MgF2 [#205], at p = 8 GPa | PET-OMat-S (machine-learned potential) | mean lattice thermal conductivity at 300 K 11.76 W/(m K) | mean lattice thermal conductivity at 300 K with a single isotope of each element 11.89 W/(m K) [lab value: MgF2 (P42/mnm) at ambient pressure: thermal conductivity 14.6 W/(m K) (Kodak Irtran 1)]
Sr3P2 [#164] | vdW-DF3-opt2 | volume 29.9 Å³ per atom
RbNa2CuO2 [#139], lattice fixed to that of CsNa2CuO2 | AM05 | theoretical smallest direct gap 1.890 eV
NaZnP [P-6m2] | DFT (PBEsol) | mean electron effective mass 0.40 electron masses
Ti2NbMoN2 [#44], lattice fixed to that of Ti2VMoN2 | DFT (LDA) | density of states within about 0.2 eV of the Fermi level 0.538 states/eV per atom
Ta2WAl3 [R-3m], on the lattice of Hf2WAl3 | DFT (r2SCAN) | mean distance to the nearest neighbour 2.783 Å | mean distance from the Ta site to its 16 nearest neighbours 3.135 Å
Pt2Cu5Ni [#139], +2% (100) biaxial strain, out-of-plane dimension fixed | DFT (r2SCAN) (remark: without LO-TO splitting) | highest zone-center phonon frequency 236 cm⁻¹
Sc4PSe3 [#221], +2% biaxial strain parallel to (111) | WC | theoretical band gap 0.00 eV